First-principles data

According to SevenNet-l3i5 (machine-learned potential), Na4CaCS [P-6m2] has a formation energy of -0.03 eV/atom.
At the PBE level, In$_3$PAs$_2$ [Imm2] shows a formation energy of -0.25 eV/atom.